| Compound | System | Functional | Remark | Mean absolute ¹¹⁵In quadrupolar coupling constant C_Q over all sites [MHz] | Mean abs(C_Q) of ¹¹⁵In (6 sites, In–O CN = 5) [MHz] | Mean abs(C_Q) of ¹¹⁵In (11 sites, In–O CN = 6) [MHz] |
|---|---|---|---|---|---|---|
| non-crystalline In–Ga–Zn oxide with [In]:[Ga]:[Zn] = 1:2:1 | 18 In atoms, pristine, quenched model 7 | HSE06 on r2SCAN geometries | such values missed their lab check, which had only other elements; a learned potential made the glass | 206 | 217 | 204 |